DFT results

AgAu4ZnAl2 in No. 166 was studied in r²SCAN, where its mean Bader charge (Ag) equals 0.12 e, its mean Bader charge (Au) equals -1.07 e, its mean Bader charge (Zn) equals 0.65 e and its mean Bader charge (Al) equals 1.76 e.

ThFe2Si2 in I4/mmm was studied in r²SCAN, where its elastic constant (C11) equals 225 GPa, its elastic constant (C12) equals 87.5 GPa, its elastic constant (C13) equals 87.6 GPa, its elastic constant (C33) equals 169 GPa, its elastic constant (C44) equals 91.7 GPa and its elastic constant (C66) equals 96.3 GPa.